First-principles data

r2SCAN gives the hafnium chromium nitride Hf2CrN3 [Immm] (+0.75% biaxial strain in the (001) plane) (remark: without LO-TO splitting) a highest zone-center phonon frequency of 638 cm-1.
r2SCAN gives MnNi7 intermetallic [Fm-3m] (-2.25% biaxial strain in the (001) plane) (remark: without LO-TO splitting) a highest zone-center phonon frequency of 335 cm-1.